- CO on α-quartz SiO$_2$(0001) with 9.7 geminal silanols per nm², adsorbed as the whole molecule, 0.70 per square nanometre: HSE06-D3//r2SCAN+rVV10 (remark: the same calculation in r2SCAN+rVV10 missed its lab check) adsorption energy (negative if bound) -0.16 eV
- NH$_2$ adsorbate on the clean (111) surface of platinum, adsorbed as the whole molecule, 0.94 per square nanometre: r2SCAN+rVV10 (remark: this method missed its lab check; the program warned about an electronic state) adsorption energy (negative if bound) -2.69 eV
- O2 adsorbed on bare anatase TiO2(101), coverage 0.86 per nm², intact: HSE06-D3//r2SCAN+rVV10 (remark: not checked against measurements) adsorption energy (negative if bound) -0.17 eV
- SiMe3(OMe) adsorbed on β-Si3N4(0001) with 6.0 NH2 and 6.0 NH per nm², adsorbed as the whole molecule, 0.67 per square nanometre: RPA+rSE@PBEsol//r2SCAN+rVV10 (remark: not checked against measurements) adsorption energy (negative if bound) -0.45 eV
- Ru(tmm)(CO)3 adsorbed on Ru(0001) precovered with 5.0 O per nm², 1.59 nm² cell, tmm: trimethylenemethane: r2SCAN+rVV10//rev-vdW-DF2 (remark: the same calculation in rev-vdW-DF2 missed its lab check on clean surfaces) adsorption energy (negative if bound) -3.09 eV
- BuNH2 adsorbed on amorphous Si2N2O with 1.7 NH2, 3.4 OH and 3.4 NH per nm², adsorbed as the whole molecule, 0.85 per square nanometre: rev-vdW-DF2//r2SCAN+rVV10 (remark: not checked against measurements; one small patch, and a learned potential made the glass; the surface is metastable, as it has a lower form) adsorption energy (negative if bound) -0.94 eV
- AlH$_2$(C5H7O2) at the Al/Sc-terminated Al$_3$Sc (111) surface, acac: acetylacetonate: optB88-vdW//rev-vdW-DF2 (remark: the same calculation in rev-vdW-DF2 missed its lab check) adsorption energy (negative if bound) -1.84 eV, formation energy (against Al(s), CH4(g), H2O(g) and H2(g)) 2.05 eV
- N$_2$O adsorbate on the clean (111) surface of rhodium, adsorbed as the whole molecule, 1.01 per square nanometre: r2SCAN+rVV10 (remark: this method missed its lab check; at best metastable, as a reacted form is lower in r2SCAN+rVV10) adsorption energy (negative if bound) -0.72 eV
- CF$_2$ on clean In$_{0.5}$Ga$_{0.5}$As(110), adsorbed as the whole molecule, 0.69 per square nanometre: RPBE-D3//r2SCAN+rVV10 (remark: the same calculation in r2SCAN+rVV10 missed its lab check; the alloy is an ordered stand-in; a bond of the surface opens) adsorption energy (negative if bound) -1.15 eV
- NH$_2$ bound to hydroxylated α-Al$_2$O$_3$(0001), areal density of bridging OH 15.3/nm², adsorbed as the whole molecule, 0.73 per square nanometre: HSE06-D3//r2SCAN+rVV10 (remark: not checked against measurements) adsorption energy (negative if bound) -0.41 eV
- H$_2$O on clean RuAl(110), adsorbed as the whole molecule, 1.00 per square nanometre: rev-vdW-DF2 (remark: the same calculation in r2SCAN+rVV10 missed its lab check) adsorption energy (negative if bound) -0.54 eV
- atomic Cl on free-standing single-layer WSe$_2$, 0.66/nm² coverage: r2SCAN+rVV10 (remark: not checked against measurements) adsorption energy (negative if bound) -0.98 eV, adsorption energy (against half a free Cl2 molecule) 0.33 eV
- CH3NH2 adsorbed on Ni-terminated δ-Ni2Si(100) (axes b < a < c): optB88-vdW//rev-vdW-DF2 (remark: the same calculation in rev-vdW-DF2 missed its lab check) adsorption energy (negative if bound) -1.44 eV, formation energy (against CH4(g), NH3(g) and H2(g)) -0.42 eV
- N$_2$ on the chlorinated ($\bar{1}$11) surface of monoclinic HfO$_2$, carrying 2.3 terminal and 6.9 bridging Cl per nm², adsorbed as the whole molecule, 0.76 per square nanometre: rev-vdW-DF2//r2SCAN+rVV10 (remark: not checked against measurements) adsorption energy (negative if bound) -0.11 eV
- NHCHCHNH adsorbed on the Al/Ni termination of NiAl(110): r2SCAN+rVV10//rev-vdW-DF2 (remark: the same calculation in rev-vdW-DF2 missed its lab check) adsorption energy (negative if bound) -2.60 eV, formation energy (against NH3(g), CH4(g) and H2(g)) 2.77 eV
- SiH$_3$CH$_3$ adsorbed on (112)-oriented, Si-terminated tetragonal MoSi$_2$ after prior adsorption of 14.5 F atoms/nm², cell cross-section 1.24 nm^2: rev-vdW-DF2 (remark: this method missed its lab check on clean surfaces; the surface itself rearranges; the layer has a lower arrangement that the search missed; may include a further rebuilding of the surface) adsorption energy (negative if bound) -0.26 eV, change in adsorption energy from the clean surface (positive if weaker) 0.05 eV
- CH$_3$* on I-precovered Ir(111), 5.8 I nm⁻², cell cross-section 1.03 nm^2: r2SCAN+rVV10//rev-vdW-DF2 (remark: the same calculation in rev-vdW-DF2 missed its lab check on clean surfaces) adsorption energy (negative if bound) -2.09 eV, change in adsorption energy from the clean surface (positive if weaker) 0.06 eV
- SiMe4 adsorbed on a free monolayer of h-BN, adsorbed as the whole molecule, 0.74 per square nanometre: ωB97M-V//r2SCAN+rVV10 (remark: not checked against measurements) adsorption energy (negative if bound) -0.37 eV
- SiCl$_3$F adsorbed on Si-terminated t-WSi$_2$(112): RPBE//rev-vdW-DF2 (remark: the same calculation in rev-vdW-DF2 missed its lab check) adsorption energy (negative if bound) 0.22 eV, formation energy (against HF(g), SiH4(g), HCl(g) and H2(g)) -2.99 eV
- AlH2(Me-amd) adsorbed on Al-terminated θ-CuAl2(001), Me-amd: N,N'-dimethylacetamidinate: r2SCAN+rVV10//rev-vdW-DF2 (remark: the same calculation in rev-vdW-DF2 missed its lab check) adsorption energy (negative if bound) -2.58 eV, formation energy (against Al(s), CH4(g), NH3(g) and H2(g)) 2.18 eV
- BH$_2$N(CH$_3$)$_2$ adsorbed on the Mo (111) facet: optB88-vdW//rev-vdW-DF2 (remark: the same calculation in rev-vdW-DF2 missed its lab check) adsorption energy (negative if bound) -1.78 eV, formation energy (against BH3(g), NH3(g), CH4(g) and H2(g)) -1.58 eV
- BuOH adsorbed on bare Cu(111), adsorbed as the whole molecule, 1.14 per square nanometre: vdW-DF2 (remark: the same calculation in r2SCAN+rVV10 missed its lab check) adsorption energy (negative if bound) -0.53 eV
- AlBr$_2$Cl adsorbate on Al$_3$Ta(110), Al-terminated: rev-vdW-DF2 (remark: this method missed its lab check) adsorption energy (negative if bound) -2.41 eV, formation energy (against Al(s), HBr(g), HCl(g) and H2(g)) -5.40 eV
- butanal adsorbed on Si(100)-(2×1), with one Cl on each dimer atom, adsorbed as the whole molecule, 0.85 per square nanometre: rev-vdW-DF2//r2SCAN+rVV10 (remark: not checked against measurements; at best metastable, as a reacted form is lower in r2SCAN+rVV10) adsorption energy (negative if bound) -0.28 eV